Calculated properties

With DFT-LDA, we obtain for ordered MgS0.5Te0.5 in P3m1, no. 156 (remark: doubtful: it includes the strain energy of another functional's geometry) an energy of formation of -1.1 eV/atom.
Calculations on NbIrAgAl in F-43m, no. 216 with RPA@PBEsol (remark: doubtful: it includes the strain energy of another functional's geometry) yield an energy of formation of -0.3 eV/atom.
With DFT-LDA, we obtain for YPt2Zn3 in Imm2, no. 44 (remark: doubtful: it includes the strain energy of another functional's geometry) an energy of formation of -0.7 eV/atom.
Calculations on GaAl4N2Sb3 in I-4m2, no. 119 with HSE06 hybrid DFT (remark: doubtful: it relaxed to a cell whose proportions differ from the given one's by over 8%) yield an energy of formation of -0.2 eV/atom.
With PET-OMAD-S (machine-learned potential), we obtain for Li3Lu2ScPt3Pb3 in Imm2, no. 44 an energy of formation of -0.7 eV/atom.
With r2SCAN meta-GGA, we obtain for CaRh2O6 in P-31m, no. 162 (remark: doubtful) an energy of formation of -1.3 eV/atom.
With WC, we obtain for Ca2Pd3Ga in R-3m, no. 166 an energy of formation of -0.8 eV/atom.
Measurements on AgSbS2 (phase not stated) find a formation enthalpy of -103 kJ/mol, or -0.267 eV/atom (298 K, EMF). Calculations on silver antimony disulfide (AgSbS2) in Pnma, no. 62 with MACE-MPA-0+D3(BJ) (machine-learned potential) yield an energy of formation of -0.3 eV/atom.
Calculations on CsScTe2 in C2/c, no. 15 with PET-OMAD-S (machine-learned potential) yield an energy of formation of -1.1 eV/atom.
Calculations on SrPt2As2 in I4/mmm, no. 139 with revTPSS (remark: doubtful: it includes the strain energy of another functional's geometry) yield an energy of formation of -0.7 eV/atom.
With PET-MAD-S 1.6 (machine-learned potential), we obtain for ZrGa7 in Fm-3m an energy of formation of -0.2 eV/atom.
With revTPSS, we obtain for In3Al3N2As4 in P3m1, no. 156 (remark: doubtful: it includes the strain energy of another functional's geometry) an energy of formation of -0.2 eV/atom.